DFT results

formula, case, method, remark, "reaction energy relative to the bare film per O replaced by 2 F, consuming HF and releasing H₂O (negative if favorable) [eV]", "change in ionization potential relative to the bare film (from the bulk VBM, averaged over both surfaces) [eV]"
T-phase (P42/nmc) HfO₂ (112) film with 8 layers of metal ions and vacuum on both sides, "indexed on a 3.6 × 3.6 × 5.2 Å cell, with 1 × (O replaced by 2 F) on each face per 36 Å² cell", r2SCAN+rVV10, not checked against measurements; the bare film is only metastable; it may have no barrier to the lower form; only metastable, -3.507, 2.86